DFT results

In3Ga2Sn2 (C2/m), (100) surface, 10.2 Å film
functional: DFT-PBEsol
electron work function: 4.04 eV

Ba₂H₃I (P3̄m1)
functional: DFT-HSE06
calculated largest spacing between adjacent energy levels near the Fermi level: 3.171 eV
calculated HOMO-LUMO energy gap ΔE_HL: 3.171 eV

Cd₂HgZn₃Se₆ (P3m1)
functional: DFT-r2SCAN
ΔE_f: -0.69 eV per atom

ordered As₂S₁.₅Te₁.₅ (Cm), 2D form, 2 layers
functional: r2SCAN+D3(BJ)
remark: doubtful
E_vac − E_CBM: 5.86 eV